First-principles data

We ran r2SCAN+rVV10 on the band of the antisymmetric Si-Cl stretch of Cl bonded to Si (one mode per cell) at the reacting site after the step O-H* + SiHCl3 → O-SiHCl2* + HCl on OH-terminated amorphous SiO<sub>2</sub> (4.1 OH nm⁻²) (A<sub>cell</sub> = 1.5 nm²) (remark: one small patch, and a learned potential made the glass; the product may have lower forms) and found that its bond length averaged over the stretching bonds is 2.037 Å and its k<sub>∥</sub> (Cartesian, interatomic, along the bond) is 15.4 eV/Å².
When the band of the antisymmetric C-H stretch of CH3 bonded to N (6 modes per cell) at the reacting site after the step Si-H* + Hf(NEtMe)4 → Si-Hf(NEtMe)3* + HNEtMe on H/Si(111) at 1 ML coverage (one H atop each surface Si) (A<sub>cell</sub> = 1.2 nm²) is calculated with rev-vdW-DF2 (remark: the product may have lower forms), the bond length averaged over the stretching bonds is 1.108 Å.